First-principles data

| Crystal | Symmetry | System | Functional | Remark | Energy difference ΔE with respect to the P4mm phase [meV atom⁻¹] |
|---|---|---|---|---|---|
| rhombohedral perovskite barium titanate | - | - | LDA | - | -0.53 |
| cubic SrTiO3 | Pm-3m | - | revPBE | doubtful: it includes the strain energy of another functional's geometry | 2.99 |
| cubic lead titanate | Pm-3m | initial space group: Pm-3m | WC | doubtful: it includes the strain energy of another functional's geometry | -5.45 |
| AgIn | Pm-3m | - | PBE+D3 | doubtful: it includes the strain energy of another functional's geometry | 21.97 |